First-principles data

SOGGA11 predicts that Fe7Co2 [P-3m1, No. 164] has a mean density of states in a window of roughly ±0.2 eV centred on EF of 0.585 states/eV per atom, a spin polarization around the Fermi energy of -4.92 % and a largest local magnetic moment (spin contribution) of 2.622 μB.
GAM predicts that Fe5CoPd6 [Immm, No. 71] has a mean density of states in a window of roughly ±0.4 eV centred on EF of 0.852 states/eV per atom, a spin polarization around the Fermi energy of -69.58 % and a largest local magnetic moment (spin contribution) of 3.204 μB.
r2SCAN gives ScZrN2 [P4/mmm, No. 123] a mean density of states in a window of roughly ±0.2 eV centred on EF of 0.216 states/eV per atom and a mean carrier speed at the Fermi energy of 8.928 10⁵ m/s.
PBEsol gives Y2SnN [P63/mmc, No. 194] a formation energy of -1.3 eV/atom.
r2SCAN predicts that Ga2Sn4BiAs [Aem2] (+1.2% biaxial strain in the (001) plane) has a volume of 32 Å³/atom.
PBEsol predicts that Al2Ga2N2PAs [Pm, No. 6] has a mean density of states in a window of roughly ±0.4 eV centred on EF of 0.096 states/eV per atom and a relative energy vs. Cm ordering of -0.136 meV atom⁻¹.
MACE-MPA-0+D3(BJ) (machine-learned potential) gives Cu2ZnIn2Se5 [Cm, No. 8] a formation energy of -0.5 eV/atom.
OFR2 gives Sc5RhNi4 [P4/mmm, No. 123] (remark: doubtful: it includes the strain energy of another functional's geometry) a formation energy of -0.6 eV/atom.
r2SCAN-L predicts that Na2YSbTe4 [P2/m, No. 10] has a volume of 32 Å³/atom.
PBEsol gives ordered Mg0.5Zn0.5Al2Se4 [R3m, No. 160] a calculated Eg of 0.8 eV.
PBEsol gives ordered Ta0.5Nb0.5Rh3 [P4/mmm, No. 123] ((001) plane strained biaxially by -4.5%, remaining dimensions unchanged) a R(589 nm) of 60.76 %, a refractive index n (λ = 589 nm) of 4.845, a 589 nm extinction coefficient of 3.902, a refractive index n (λ = 193 nm) of 0.842 and a 193 nm extinction coefficient of 2.475.
TPSS gives PdSn4 [Ccce, No. 68] a calculated Eg of 0.0 eV.